| Crystal | Space group | Case | Theory | Result |
|---|---|---|---|---|
| BaPt2O4 | Pnma, No. 62 | temperature: 300 | Boltzmann equation in PBEsol | average lattice thermal conductivity at 300 K from the Boltzmann transport equation (PBEsol) 9.76 W/mK; phonon thermal conductivity κ_ph in the direction where it is lowest, from the Boltzmann equation with the PBEsol functional at 300 K 3.27 W/mK; ratio of κ_ph in the most conductive direction to that in the least conductive (300 K, Boltzmann equation, PBEsol) 5.77; average fractional linewidth Γ/ω at T = 300 K from the phonon BTE with PBEsol force constants 0.8 %; κ_C/(κ_P + κ_C) at T = 300 K (PBEsol phonon BTE) 3 % |
| Zn2Pt3O8 | P63mc, No. 186 | temperature: 300 | Boltzmann equation in PBEsol | average lattice thermal conductivity at 300 K from the Boltzmann transport equation (PBEsol) 15.15 W/mK; phonon thermal conductivity κ_ph in the direction where it is lowest, from the Boltzmann equation with the PBEsol functional at 300 K 5.61 W/mK; ratio of κ_ph in the most conductive direction to that in the least conductive (300 K, Boltzmann equation, PBEsol) 3.55; average fractional linewidth Γ/ω at T = 300 K from the phonon BTE with PBEsol force constants 1.1 %; κ_C/(κ_P + κ_C) at T = 300 K (PBEsol phonon BTE) 2 % |
| KLa2PaO6 | P-3m1, No. 164 | temperature: 300 | Boltzmann equation in PBEsol | average lattice thermal conductivity at 300 K from the Boltzmann transport equation (PBEsol) 4.66 W/mK |